DFT results

Compound & Space group & Case & Method & Result \\
\hline
Ti₂CN & R-3m & - & r2SCAN+D3(BJ)-ATM+SOC & density of states within about 0.4 eV of the Fermi energy 0.305 states/eV per atom \\
ordered Sn₀.₂₅Ge₀.₇₅(001) & C2/m & 7.2-Å-thick slab passivated with hydrogen & r²SCAN & CBM depth below vacuum 3.71 eV \\